{"compound": "HfMoN₂", "space_group": "P6̄m2, hexagonal", "system": "-3% equibiaxial strain in (0001)", "method": "PBE", "frequency of the lowest Γ-point optical mode (negative values denote imaginary frequencies) [1/cm]": -41.74}
{"compound": "Li₆HgCl₈", "space_group": "Fm3̄m, cubic", "method": "MACE-MPA-0 (machine-learned potential)", "frequency of the lowest Γ-point optical mode (negative values denote imaginary frequencies) [1/cm]": 56.04}
{"compound": "delta-TiH₂", "system": "at 6 GPa", "method": "PET-OMat-S (machine-learned potential)", "frequency of the lowest Γ-point optical mode (negative values denote imaginary frequencies) [1/cm]": 1162}
{"compound": "Mg3Cd4HgSe8", "space_group": "Pm", "method": "SevenNet-0 (machine-learned potential)", "frequency of the lowest Γ-point optical mode (negative values denote imaginary frequencies) [1/cm]": 22.98}
{"compound": "Mg₇Zr", "space_group": "Fm3̄m, cubic", "method": "PBE", "frequency of the lowest Γ-point optical mode (negative values denote imaginary frequencies) [1/cm]": 88.72}
{"compound": "TiN", "system": "under uniaxial strain of -1% in the [001] direction", "method": "MEAM (force field)", "frequency of the lowest Γ-point optical mode (negative values denote imaginary frequencies) [1/cm]": 461.2}
{"compound": "Os₄AlGaO₈", "space_group": "F4̄3m, cubic", "method": "PET-OMat-S (machine-learned potential)", "frequency of the lowest Γ-point optical mode (negative values denote imaginary frequencies) [1/cm]": 105.2}
{"compound": "ZnO", "method": "PET-OMat-S (machine-learned potential)", "frequency of the lowest Γ-point optical mode (negative values denote imaginary frequencies) [1/cm]": 96.65}
{"compound": "PdIn", "space_group": "Pm-3m", "system": "-1.5% uniaxial strain along [001]", "method": "r2SCAN", "frequency of the lowest Γ-point optical mode (negative values denote imaginary frequencies) [1/cm]": 139.7}
{"compound": "antiperovskite Ca₃NBi", "method": "LDA", "frequency of the lowest Γ-point optical mode (negative values denote imaginary frequencies) [1/cm]": 95.82}
{"compound": "Mg5ZnSSe5", "space_group": "Pm", "method": "PET-OMat-S (machine-learned potential)", "frequency of the lowest Γ-point optical mode (negative values denote imaginary frequencies) [1/cm]": 45.88}
{"compound": "Pt₃NiAl₄", "space_group": "R3, rhombohedral", "method": "PBEsol", "frequency of the lowest Γ-point optical mode (negative values denote imaginary frequencies) [1/cm]": 99.17}
{"compound": "hexagonal ReB₂", "system": "under uniaxial strain of -2% in the [11̄00] direction", "method": "PBEsol", "frequency of the lowest Γ-point optical mode (negative values denote imaginary frequencies) [1/cm]": 152.1}
{"compound": "TaW₂Mo", "space_group": "P2/m, monoclinic", "method": "EAM (force field)", "frequency of the lowest Γ-point optical mode (negative values denote imaginary frequencies) [1/cm]": 106.3}
{"compound": "GaY₃N₄", "space_group": "P4̄3m, cubic", "method": "SevenNet-l3i5 (machine-learned potential)", "frequency of the lowest Γ-point optical mode (negative values denote imaginary frequencies) [1/cm]": 141.4}
{"compound": "MoAlN₂", "space_group": "P4/mmm, tetragonal", "system": "fixed MoVN₂ cell", "method": "PBEsol", "frequency of the lowest Γ-point optical mode (negative values denote imaginary frequencies) [1/cm]": 206.1}
{"compound": "Ba₂ZrPbO₆", "space_group": "P4/mmm, tetragonal", "method": "PBE", "frequency of the lowest Γ-point optical mode (negative values denote imaginary frequencies) [1/cm]": 70.09}
{"compound": "fluorite-type LaH2", "space_group": "Fm-3m", "method": "PBEsol", "frequency of the lowest Γ-point optical mode (negative values denote imaginary frequencies) [1/cm]": 838.9}
{"compound": "AlBO₃", "space_group": "R3̄c, rhombohedral", "system": "fixed CrBO₃ cell", "method": "r2SCAN", "frequency of the lowest Γ-point optical mode (negative values denote imaginary frequencies) [1/cm]": 278.5}
{"compound": "GaAl2", "space_group": "I4/mmm", "system": "at 4 GPa", "method": "PBE", "frequency of the lowest Γ-point optical mode (negative values denote imaginary frequencies) [1/cm]": 98.81}
{"compound": "ordered Ga₀.₅Al₀.₅P", "space_group": "R3m, rhombohedral", "system": "+1.2% shear, axes [0001] and [11̄00]", "method": "PET-OMat-S (machine-learned potential)", "frequency of the lowest Γ-point optical mode (negative values denote imaginary frequencies) [1/cm]": 74.11}
{"compound": "GeSc₂Se₂Te₂", "space_group": "Imm2, orthorhombic", "method": "MACE-MPA-0 (machine-learned potential)", "frequency of the lowest Γ-point optical mode (negative values denote imaginary frequencies) [1/cm]": -51.19}
{"compound": "HfS₂", "space_group": "P4₂/nmc, tetragonal", "method": "PBE", "remark": "doubtful", "frequency of the lowest Γ-point optical mode (negative values denote imaginary frequencies) [1/cm]": -72.12, "average high-frequency dielectric constant": 11.82, "observed": "HfS2 (CdI2 type, P-3m1): electronic permittivity 6.2 (in the basal plane, 298 K, infrared reflectance)"}
{"compound": "BaSrZrTiO₆", "space_group": "Pmm2, orthorhombic", "method": "PBEsol", "frequency of the lowest Γ-point optical mode (negative values denote imaginary frequencies) [1/cm]": 70.88}
{"compound": "TaNbCo4", "space_group": "R-3m", "method": "PET-OMat-S (machine-learned potential)", "frequency of the lowest Γ-point optical mode (negative values denote imaginary frequencies) [1/cm]": 10.65}
{"compound": "WAs", "space_group": "I4₁md, tetragonal", "method": "rev-vdW-DF2", "frequency of the lowest Γ-point optical mode (negative values denote imaginary frequencies) [1/cm]": 98.78}
{"compound": "MnCoSSe", "space_group": "P6̄m2, hexagonal", "method": "MACE-MPA-0 (machine-learned potential)", "frequency of the lowest Γ-point optical mode (negative values denote imaginary frequencies) [1/cm]": -42.54}
{"compound": "ordered Sc₀.₈₇₅In₀.₁₂₅N", "space_group": "Cmmm, orthorhombic", "method": "PET-MAD-S 1.6 (machine-learned potential)", "frequency of the lowest Γ-point optical mode (negative values denote imaginary frequencies) [1/cm]": 131.8}
{"compound": "Mg2SnGeN4", "space_group": "Pc", "method": "PBEsol", "frequency of the lowest Γ-point optical mode (negative values denote imaginary frequencies) [1/cm]": 119.8}
{"compound": "Hg₂Zn₅S₆Te", "space_group": "R3m, rhombohedral", "method": "LDA", "frequency of the lowest Γ-point optical mode (negative values denote imaginary frequencies) [1/cm]": 16.09}
{"compound": "GaLuO₃", "space_group": "R3̄, rhombohedral", "method": "r²SCAN+D4", "frequency of the lowest Γ-point optical mode (negative values denote imaginary frequencies) [1/cm]": 124.5}
{"compound": "Ga₂AlAs₃", "space_group": "Imm2, orthorhombic", "system": "under uniaxial strain of +3% in the [010] direction", "method": "PBEsol", "frequency of the lowest Γ-point optical mode (negative values denote imaginary frequencies) [1/cm]": 75.47}